wurtzite MgO with 1 Be for Mg in 16 formula units, stress σ = 0 / r2SCAN+rVV10 (remark: not checked against measurements; the wurtzite cell's phonons weren't tested) / energy relative to the rock-salt phase 121.4 meV per formula unit